Simulation summary

At the DFT-r2SCAN level, the (Vac_W + H_i) complex in 2H-WS2 (2H polytype, at the measured lattice, charge -2, Cs symmetry, local vibrational mode: the 2nd highest of 3, a bend or wag of H across its bond to S) shows a harmonic frequency of 711 cm⁻¹, a harmonic vibrational frequency of the deuterated defect (H → D) of 514 cm⁻¹ and a vibrational frequency in the harmonic approximation with one sulfur-32 atom 1.35 Å from the defect's hydrogen replaced by sulfur-34 of 710 cm⁻¹. At the DFT-HSE06 level, the Mn_Ge defect in rutile GeO2 [P42/mnm, #136] (charge -1, spin 2, about D2h symmetry, nucleus: Mn with 6 O at 1.92 to 2.04 Å, part of the defect and with the most spin) (remark: not checked against measurements) shows a ⁵⁵Mn quadrupole coupling constant C_Q of -83.4 MHz and an asymmetry of the EFG tensor of 0.48. At the r2SCAN with HSE06 band edges level, the Mo_i defect in ZnMgO2 [Pmc21, #26] (an ordered alloy) (remark: a lower state may be missing; an unsure finite-size correction; a charge may not be stable) shows an E_ZPL (electron capture, initial charge +3) of 1.96 eV, a reorganization energy for electron capture by the q = +3 defect of 1.01 eV and a classical nonradiative multiphonon (NMP) barrier for electron capture in charge state +3 of 0.22 eV. According to harmonic transition-state theory on r2SCAN+rVV10//rev-vdW-DF2, the surface reaction Ir(acac)(CO)2* → Ir(CH3C(O)CC(CH3)O)(CO)2* + H* on the Ir(211) surface carrying 6.6 preadsorbed CH3 per square nanometre (1.82 nm² cell, acac: acetylacetonate) (remark: the same calculation in rev-vdW-DF2 missed its lab check on clean surfaces' barriers; may be too fast, as any rise to the separated fragments isn't counted) has a log10 of the unblocked reaction probability per gas-surface encounter at 300 °C (no blocking by the layer) of 0.0.